Computed values

With HSE06, we obtain for Cu<sub>2</sub>LiS<sub>2</sub>Se<sub>2</sub>Ta [P2] an energy of mixing from LiCu2TaSe4 and LiCu2TaS4 in the P-42m structure of -2.877 meV/atom.